{"formula": "ZrCoGe", "sg": "Pnma", "case": "-1% uniaxial strain along [010]", "xc": "DFT (r2SCAN)", "longest center-to-vertex distance in the Zr coordination polyhedron [angstrom]": 3.481, "mean transverse normal strain [%]": 0.321}
{"formula": "H₄MnAs₃NS₆", "sg": "R3, no. 146", "case": "+2.25% equibiaxial strain in (0001)", "xc": "DFT (r2SCAN)", "CBM effective mass [mₑ]": 1.11}
{"formula": "Y₃NbO₇", "sg": "Cmcm, no. 63", "xc": "MACE-MPA-0 (machine-learned potential)", "Voigt–Reuss–Hill shear modulus [GPa]": 71.37, "Young's modulus (Voigt–Reuss–Hill average) [GPa]": 182.2, "Poisson's ratio from the Hill-averaged bulk and shear moduli": 0.276, "polycrystalline longitudinal elastic wave velocity vl [km/s]": 6.623, "polycrystalline shear wave velocity [km/s]": 3.682, "θD from the mean sound velocity [K]": 512.4, "experiment": "Y3NbO7 (Fm-3m): Young's modulus = 236 GPa"}
{"formula": "LaFeAl₂O₆", "sg": "P4/mmm, no. 123", "xc": "SCAN", "remark": "not the ground state", "DOS within ~0.2 eV of EF [states/eV per atom]": 0.095, "spin polarisation of the electronic states near the Fermi level [%]": -99.47, "maximum site-projected spin moment [μ_B]": 3.961}
{"formula": "Sc₂GaSb", "sg": "Cmcm, no. 63", "case": "-3.6% axial strain in the [001] direction", "xc": "SOGGA", "DOS within ~0.2 eV of EF [states/eV per atom]": 0.521}
{"formula": "RhTeBr", "sg": "P3m1, no. 156", "xc": "r2SCAN+rVV10", "unit cell dimension a [angstrom]": 3.740, "c-axis length [angstrom]": 6.243, "density [g/cc]": 6.816, "average distance from each atom to its closest neighbor [angstrom]": 2.604}
{"formula": "Na₂CN₂", "sg": "C2/m, no. 12", "case": "+1% equibiaxial strain in (001)", "xc": "DFT (PBEsol)", "CBM effective mass [mₑ]": 0.72}
{"formula": "Co₃Ni₃Al₅Ge", "sg": "Cmm2, no. 35", "xc": "DFT (PBEsol)", "formation energy from the elements [eV atom⁻¹]": -0.57}